Calculated properties

[r2SCAN+rVV10] AgIn4SbSe8 [R3m], 121Sb Mössbauer spectrum: δ(Sb) relative to InSb = -7.97 mm/s, e²qQ for Sb = 1.98 mm/s, antimony electric field gradient (V_zz) = -4.51 ×10²¹ V/m², EFG asymmetry (Sb) = 0.00
[r2SCAN+rVV10] Rb₂VPoSe₂ [C2/m, #12]: density-of-states mass of conduction electrons = 2.0 m0, 300 K effective density of conduction-band states N_C = 7.3e+19 cm^-3, separation between the lowest conduction band and the next one of the same spin = 0.08 eV, valence-band hole effective mass = 6.1 m0, density of states effective mass of holes = 7.6 m0, 300 K effective density of valence-band states N_V = 5.3e+20 cm^-3
[r2SCAN] Fe₄Co₂SnSi [P4̄m2, #115]: worst-axis ρ_0λ = 11.3 ×10⁻¹⁶ Ω m², transport spin polarisation = 82 %
[r2SCAN] Ti₅MnAl₂ [I4/mmm, #139]: net magnetization = 0.3 μB/atom